Calculated properties

At the PBEsol on rescaled r²SCAN geometries level, a free-standing 0.64 nm thick (001) film of TiSi2 (space group Fddd) (with a the shortest axis and c the longest, 3 atomic layers, with 5.1 N atoms/nm² adsorbed in an ordered layer on the top face, 300 K, current along [1-10]) (remark: not checked against measurements) shows a ballistic conductance per width (Fermi level shifted by -0.2 eV) of 3.08 G₀/nm, a ballistic conductance per width (Fermi level shifted by -0.1 eV) of 2.63 G₀/nm, a ballistic conductance per width (Fermi level shifted by +0.1 eV) of 3.34 G₀/nm and a ballistic conductance per width (Fermi level shifted by +0.2 eV) of 4.22 G₀/nm. At the a collision-limit estimate on CCSD(T)//PBE0-D3(BJ) level, the gas-phase reaction InEtCl2 → InCl2 + Et (remark: not checked against measurements) shows a log10 of an upper bound on the high-pressure rate constant in s⁻¹ (200 °C) of -8.0, a log10 of an upper bound on the high-pressure rate constant in s⁻¹ (300 °C) of -3.2 and a log10 of an upper bound on the high-pressure rate constant in s⁻¹ (400 °C) of 0.2. At the harmonic transition-state theory on rev-vdW-DF2 level, breakdown of CH3C(C)CHC(C)CH3 already adsorbed on ruthenium (0001) into CH3C(C)CH* and CH3CC* (remark: this method missed its lab check on barriers) shows a log10 of the forward rate constant in s⁻¹ (200 °C) of -1.6, a log10 of the forward rate constant in s⁻¹ (300 °C) of 1.1, a log10 of the forward rate constant in s⁻¹ (400 °C) of 2.9 and a log10 of the backward rate constant in s⁻¹ (300 °C, per site at unit coverages) of 3.5. According to ωB97M-V//ωB97X-D3(BJ), gaseous C8H7 (SMILES [CH]=Cc1ccccc1) (remark: not checked against measurements) has an adiabatic electron affinity of 1.27 eV.